Calculated properties

We ran r²SCAN on LuAgOTe in #129 and found that its convex hull distance ΔE_hull is 64 meV per atom, its atomisation energy per atom is 5.03 eV per atom, its D_calc is 8.97 g/cc and its DFT+SOC formation energy is -1.945 eV per atom.

We ran r²SCAN on Ce3Pt3InSn2 in #38 and found that its mean net atomic charge of Ce from Bader analysis is 1.50 e, its mean net atomic charge of Pt from Bader analysis is -1.56 e, its mean net atomic charge of In from Bader analysis is 0.15 e and its mean net atomic charge of Sn from Bader analysis is 0.02 e.

When Ba3AsN in #62 is calculated with r2SCAN+rVV10 shifted to the HSE06 gap, the n (E ∥ a, λ = 589 nm) is 3.23, the refractive index along the b axis at 589 nm is 3.12 and the refractive index along the c axis at 589 nm is 3.13.

When Li4Mn3Fe3Te2O16 in Cm is calculated with r2SCAN+U, the Mn 3d orbital occupancy per atom is 5.0, the manganese 3d band centre (filled states only, valence band top at zero) is -4.31 eV, the Fe 3d orbital occupancy per atom is 5.8, the iron 3d band centre (filled states only, valence band top at zero) is -5.95 eV, the Te 5s orbital occupancy per atom is 0.7 and the tellurium 5s band centre (filled states only, valence band top at zero) is -11.61 eV.

We ran r²SCAN on Ta6V3Ni3C2 in #44 and found that its nearest-neighbour Ta–C distance is 2.14 Å, its nearest-neighbour V–Ni distance is 2.38 Å and its dNN(V–V) is 2.52 Å.

When Ag2HgSnF8 in #10 is calculated with r²SCAN, the electron band mass is 0.56 m0.

We ran r2SCAN shifted to the HSE06 gap on Ag2MgNpS4 in #10 and found that its zero-frequency electronic refractive index is 2.73, its high-frequency relative permittivity is 7.43, its index of refraction at 589 nm is 3.18, its optical birefringence (λ → ∞) is 0.184, its Δn at 589 nm is 0.351 and its direct absorption edge (α = 1 μm⁻¹) is 2.00 eV.

When Rb2AgBrCl6 in #139 is calculated with r2SCAN+rVV10, the valence-band separation Ev1 − Ev2 is 1.21 eV.

When FeGe2O4 in Imma is calculated with HSE, the calculated band-gap energy is 1.69 eV.

When AgV(SO4)2 in #12 is calculated with r2SCAN+U shifted to the HSE06 gap, the direct absorption edge (α = 1 μm⁻¹) is 3.30 eV, the calculated E_onset − Eg is 0.51 eV, the direct absorption edge (α = 10 μm⁻¹) is 4.86 eV, the linear absorption coefficient (direct transitions, 589 nm) is 0.00 per μm and the η_max of an ideal 0.5 μm thick solar cell (direct transitions only) is 2.1 %.

When Sr4Al6WO16 in #217 is calculated with r²SCAN, the K0 is 86 GPa.

We ran HSE on NH4Fe(HCO2)Cl2 in #15 and found that its calculated band-gap energy is 3.68 eV.